Calculated properties

When tetragonal Rh₂PdAuNi₄Ge₄ (I4mm, no. 107) (+1.6% biaxial strain in the (001) plane, other dimensions held) is calculated with PBEsol, the DOS within ~0.4 eV of EF is 0.340 states/eV per atom, the E(ε) − E(0) is 8.449 meV per atom and the mean in-plane stress σ∥ (positive = tensile) is 6.078 GPa.

When La3Y2LuSb3As3 (Cm) is calculated with r²SCAN+rVV10, the DOS within ~0.4 eV of EF is 0.125 states/eV per atom.

When orthorhombic ZrSc (Pbcm, no. 57) (2 + 2 superlattice) is calculated with HISS, the DOS within ~0.4 eV of EF is 0.875 states/eV per atom.

When Sc2Pt2Zn (C2/m) is calculated with AM05, the DOS within ~0.4 eV of EF is 0.640 states/eV per atom.